First-principles data

| formula | space group | case | method | remark | change of the net moment by a vacancy [μB] |
|---|---|---|---|---|---|
| Mg$_5$PdCd$_4$Si$_{10}$P$_{20}$ | I$\bar{4}$, tetragonal | neutral Va$_{Mg}$ | DFT-r2SCAN | - | 0.00 |
| rock-salt ScN | - | neutral Va$_{N}$ | DFT-r2SCAN | - | 0.00 |
| Ni$_5$PdAl$_2$ | P4/mmm, tetragonal | neutral Va$_{Al}$ | DFT-r2SCAN | - | 1.41 |
| AuInSe2 | R-3m | neutral In vacancy | DFT-r2SCAN | unsure | 0.00 |